DFT results

formula; case; theory; remark; result
amorphous HfO2 with 6.7 OH per nm²; "reaction O-H* + HfCp(NMe2)3 → O-Hf(C5H5)(NMe2)2* + HNMe2 (HfCp(NMe2)3 = (cyclopentadienyl)tris(dimethylamido)hafnium) at a full inhibitor layer of butylphosphonic acid (bound by BuPO3H2 + OH* → PC4H10O3* + H2O; 3.3 per nm²), less one molecule per cell,, 1.19 nm² cell, gas at 10 Pa"; transition-state theory on optB88-vdW//r2SCAN+rVV10; "not checked against measurements; from a constrained structure, not a true saddle; one patch of a glass that a learned potential made; with estimated vibrations"; "log10 of the net rate per site in s⁻¹, ignoring competing reactions (150 °C) 4.1; log10 of the net rate per site in s⁻¹, ignoring competing reactions (250 °C) 3.9; log10 of the net rate per site in s⁻¹, ignoring competing reactions (350 °C) 2.6"
Ru (0001), bare; "reaction Hf(NMe2)4 → Hf(NMe2)3* + NMe2* (Hf(NMe2)4 = tetrakis(dimethylamido)hafnium) at a full inhibitor layer of hexanethiol (bound by HexSH → C6H13S* + ½ H2; 5.7 per nm²), cell footprint 1.57 nm², gas pressure set to 10 Pa"; transition-state theory on rev-vdW-DF2//r2SCAN+rVV10; "not checked against measurements; from a constrained structure, not a true saddle; the final products' energy is unknown; the inhibitors move aside, over an unknown barrier; with estimated vibrations"; "log10 of the net rate per site in s⁻¹, ignoring competing reactions (150 °C) -108.8; log10 of the net rate per site in s⁻¹, ignoring competing reactions (250 °C) -89.3; log10 of the net rate per site in s⁻¹, ignoring competing reactions (350 °C) -76.0"
methylated amorphous SiO2 with 2.8 × 10¹⁴ Si-CH3/cm² and 1.4 × 10¹⁴ OH/cm² (SiOCH model); reaction O-H* + Mo(MeCp)(CO)2(NO) → O-Mo(CO)2(NO)* + MeCpH (Mo(MeCp)(CO)2(NO) = dicarbonyl(methylcyclopentadienyl)(nitrosyl)molybdenum), cell footprint 1.45 nm², gas pressure set to 10 Pa; transition-state theory on HSE06-D3(BJ)//r2SCAN+rVV10; "r2SCAN+rVV10 missed its lab check on sticking probabilities; one patch of a glass that a learned potential made; the slab may have a lower form"; "log10 of the net rate per site in s⁻¹, ignoring competing reactions (150 °C) -8.5; log10 of the net rate per site in s⁻¹, ignoring competing reactions (250 °C) -6.7; log10 of the net rate per site in s⁻¹, ignoring competing reactions (350 °C) -5.9; log10 of the net rate per site in s⁻¹, ignoring competing reactions (450 °C) -5.3"
non-crystalline Si3N4 with 4.3 surface NH2 and 4.3 surface NH per square nanometer; reaction N-H* + Ru(dmbd)(CO)3 → N-Ru(CO)3(dmbd·H)* (Ru(dmbd)(CO)3 = tricarbonyl(2,3-dimethylbutadiene)ruthenium), cell footprint 1.16 nm², gas pressure set to 10 Pa; transition-state theory on r2SCAN+rVV10; "this method missed its lab check on sticking probabilities; a lower path may exist; its edge-sharing tetrahedra may be unusually reactive; one patch of a glass that a learned potential made; the product can fall back, so it assumes a further step that takes 1 s; the slab has a lower form; with estimated vibrations"; "log10 of the net rate per site in s⁻¹, ignoring competing reactions (150 °C) -19.9; log10 of the net rate per site in s⁻¹, ignoring competing reactions (250 °C) -18.7; log10 of the net rate per site in s⁻¹, ignoring competing reactions (350 °C) -17.8; log10 of the net rate per site in s⁻¹, ignoring competing reactions (450 °C) -17.2"